Calculations on nickelous sulfate (Cmcm) with r²SCAN+rVV10 yield a maximum magnetic moment on an individual atom of 1.68 μ_B, a magnetization of 0.00 T and a lowest energy among non-FM spin configurations, referenced to FM of -17.2 meV per magnetic atom. Measurements on it find an ordered moment of 2.1 μB (CrVO4 type, for Ni, neutron diffraction).
With r²SCAN, we obtain for K2CdI4 (P2_1) a total magnetic moment per atom of 0.00 μB/atom.
Calculations on TiPN3 (C2/c) with r²SCAN yield a crystal density of 4.08 g cm⁻³, a decomposition energy ΔEd (compound minus competing phases) of 76 meV/atom and a cohesive energy of the solid of 5.51 eV/atom.
Calculations on BaZrN2 (P4/nmm) with r²SCAN yield a formation energy from the elements of -1.53 eV/atom.
With r²SCAN, from the optical spectrum, we obtain for Li2Mg5Hf10N16 (R-3m) (wavelength: 633, thickness: 10) an intraband plasma frequency of 3.29 eV.
Calculations on LuCoGa5 (P4/mmm) with GGA-PBEsol yield a 300 K nanowire resistivity for a square cross section 8 nm on a side of 23.5 μΩ-cm.
With r²SCAN+rVV10, we obtain for Mn2SnS4 (Cmmm) an effective mass of electrons of 0.46 m_e.
Calculations on anti-rutile dititanium nitride with r²SCAN yield a minimum eigenvalue of the electron-phonon resistivity tensor ρe-ph at 300 K of 13.02 μΩ-cm, a ρ_max/ρ_min over crystal directions of 2.91, a phonon contribution to the resistivity at 77 K (Ziman formula, r2SCAN meta-GGA) of 1.48 μΩ-cm, a temperature coefficient of the phonon-limited resistivity at 300 K in r2SCAN of 0.451 % per K, a Drude mean free time of electrons at 300 K from the r2SCAN functional of 13.6 fs and a ħω_p (r²SCAN) of 3.94 eV.
With HSE, we obtain for CsAsSe2 (Cm) a calculated band gap of 2.15 eV.
With r²SCAN, averaged at 300 K, we obtain for Ca3SnH2 (Cmcm) an average hole effective mass of 0.52 m_e.
Calculations on LiIrSn4 (I4/mcm) with r²SCAN yield a crystal density of 8.96 g cm⁻³, a decomposition energy ΔEd (compound minus competing phases) of -23 meV/atom, a cohesive energy of the solid of 3.91 eV/atom and a DOS at the Fermi level of 0.20 per eV per atom.
With r²SCAN, we obtain for KNa3Mg4(BO3)4 (R3) a total magnetic moment per atom of 0.00 μB/atom.
Calculations on Ga2Te3 (Cc) with r²SCAN yield a calculated Kane energy parameter of the lowest vertical band-to-band transition of 2.78 eV.
Calculations on Ru2Ir7C (P-3m1) with r²SCAN yield a formation energy from the elements of 0.14 eV/atom.
Calculations on BaHfCl6 (R-3) with r²SCAN+rVV10 yield a calculated band gap of 4.54 eV.
Calculations on TcSi (P2_13) with r²SCAN yield a r2SCAN electron-phonon resistivity at 300 K in the lowest-resistivity direction of 68.14 μΩ-cm, a resistivity ratio of the least conductive to the most conductive direction at the r2SCAN level of 1, a Ziman resistivity ρe-ph at T = 77 K of 8.63 μΩ-cm, a temperature coefficient of the phonon-limited resistivity at 300 K in r2SCAN of 0.38 % per K, a Drude mean free time of electrons at 300 K from the r2SCAN functional of 7.1 fs and a ħω_p (r²SCAN) of 3.19 eV.
Calculations on NaAs4O6Br (C2/m) with r²SCAN yield an ε_inf of 3.79.
With r²SCAN, we obtain for germanium(II) telluride (P6_3mc) a crystal density of 4.14 g cm⁻³, a decomposition energy ΔEd (compound minus competing phases) of 109 meV/atom and a cohesive energy of the solid of 3.03 eV/atom. In experiments on GeTe (R3m), the density is 6.17 g/cm³ (single crystal, 298 K) and the cohesive energy is 589 kJ/mol (heats of formation).
With r²SCAN, we obtain for ThMn2SiC (Cmcm) a maximum magnetic moment on an individual atom of 2.69 μ_B, a magnetization of 0.00 T, a spin polarization ratio at the Fermi energy (absolute value) of 0.0 % and a lowest energy among non-FM spin configurations, referenced to FM of -201 meV per magnetic atom.
Calculations on LuYO2Cl2 (P4mm) with r²SCAN yield a V/N of 16.5 A^3/atom.
With r²SCAN, we obtain for NaZnNb3O9 (Cc) a V/N of 12.0 A^3/atom.
Calculations on LiLaTa2O7 (I-4m2) with r²SCAN yield a total magnetic moment per atom of 0.00 μB/atom.
Calculations on BaCuSi2P3 (P21/m) with r²SCAN+rVV10 yield a V/N of 21.4 A^3/atom.
With r²SCAN, we obtain for PuCr2B6 (Immm) a bulk modulus B0 of 242 GPa.